First-principles data

transition-state theory on rev-vdW-DF2//r2SCAN+rVV10 predicts that the reaction [C5H4N]* + Hf(OtBu)4 → OtBu* + [C5H4N]Hf(OtBu)3* (Hf(OtBu)4 = tetrakis(tert-butoxo)hafnium) at a full inhibitor layer of pyridine (bound by pyridine → C5H4N* + ½ H2; 4.7 per nm²) on bare Cu(111) (1.48 nm² cell, gas at 10 Pa) (remark: not checked against measurements; a surface atom is drawn up, over an unknown barrier; from a constrained structure, not a true saddle; with estimated vibrations) has a log10 of the first-order rate constant for reaction of the adsorbed species, in s⁻¹, at 250 °C of -32.0.

r2SCAN-D4/SMD//B3LYP-D4 gives the aqueous Al(OH)$_{2}$(H$_{2}$O)-SbH$_{2}$ + HCl reaction (Al–Sb cleavage, AlSb cluster model) (3 further explicit waters, etchant at 1 mol/L, its parts already together, a path on which the metal first binds the new group) (remark: this method missed its lab check; includes the metal's uptake of water; the metal may hold too few waters) a G$_{rel}$ of the reactant complex (RC) at 25 °C, with the infinitely separated reactants set to zero of -20.8 kJ mol⁻¹, a ΔG of TS1 for Al-Cl bond formation at 25 °C with respect to the separate reactants of -5.4 kJ mol⁻¹, a free energy of intermediate 1 (bond not yet cleaved, new ligand other than water bound to the metal) at 25 °C with respect to the separated reactants of -25.1 kJ mol⁻¹, a Gibbs energy at 25 °C of the second transition state, where the aluminum–antimony bond breaks, referenced to infinitely separated reactants of 6.4 kJ mol⁻¹, a Gibbs energy of the second intermediate relative to the separated reactants (with the bond broken and a new group other than water on the metal, 25 °C) of -14.0 kJ/mol and a Gibbs free energy of TS3 (H transfer) relative to the separated reactants at 25 °C of -19.8 kJ mol⁻¹.

r2SCAN+rVV10//rev-vdW-DF2 gives the reaction step from Al(CH$_{3}$)$_{3}$Cl* and MoOCl$_{2}$* to Al(CH$_{3}$)$_{2}$Cl* and MoO(CH$_{3}$)Cl$_{2}$* on the Mo(110) facet (remark: the same calculation in rev-vdW-DF2 missed its lab check; a pose with a barely broken bond is lower; close to its periodic image, so may depend on the cell's size; a lower path, on which other bonds change too, may exist; only an estimate, as no saddle converged; the top lies below the separated reactants or products) an activation energy E$_{a}$ (reference: reactants adsorbed separately) of -0.01 eV.

hybrid DFT (HSE06) gives Si on Hf's site next to interstitial H in monoclinic HfO2 (space group P21/c) (charge 0, spin 1/2, about C1 symmetry, nucleus: O with 3 Hf at 2.10 to 2.18 Å, 2.55 Å from the atom with the most spin) (remark: this charge is never the stable one) a principal component of A(¹⁷O) with the smallest absolute value of -19.0 MHz, an intermediate-magnitude principal value of the ¹⁷O hyperfine tensor of -19.1 MHz, an oxygen-17 hyperfine interaction tensor eigenvalue farthest from zero of -34.3 MHz and a core spin-polarisation contribution to A$_{iso}$(¹⁷O) of 3.67 MHz.

DFT (r2SCAN) predicts that the Ru adatom on hcp Ru(10$\bar{1}$1) (ideal cut, lowest-energy termination) (remark: not checked against measurements; uses lower magnetic states in which it wasn't relaxed) has a ν$_{0}$ across [010] from the Vineyard formula of 2.2 THz and an imaginary frequency at the top of the migration barrier across [010], given as a positive number of 1.9 THz.

ωB97M-V/SMD//B3LYP-D4 predicts that Si-O bond breaking by H2O, with assistance from NH$_{3}$, in the water-solvated Si(OSiH$_{3}$)(OH)$_{2}$-OSiH$_{3}$ cluster model of SiO$_{2}$ (3 further explicit waters, etchant at 1 mol/L, associative path) (remark: this method missed its lab check) has a maximum Gibbs energy rise from the reactants or any minimum to a later transition state at 25 °C of 67.5 kJ mol⁻¹, a log10 of the reaction rate per bond in 1/s from the Eyring equation at 25 °C with 1 M etchant of 1.0 and a per-bond log_10(k$_{TST}$/L mol⁻¹ s⁻¹) at 25 °C in the dilute limit of 1.0.

r2SCAN+rVV10 gives a 5-atom Co cluster on TiN(111), with a full layer of NH in the places of the next N (remark: an idealized termination; this method missed its lab check; reactions weren't searched for, so a lower one may exist) an energy of the surface-bond-breaking configuration relative to the lowest-energy intact configuration of -1.38 eV.

ωB97M(2)//PBE0-D3(BJ) gives the gas-phase reaction Ta(NEtMe)5 + H2O → Ta(NEtMe)4(OH) + HNEtMe (remark: not checked against measurements) a ΔH$_{rxn}$ at 298 K of -44.6 kJ mol⁻¹.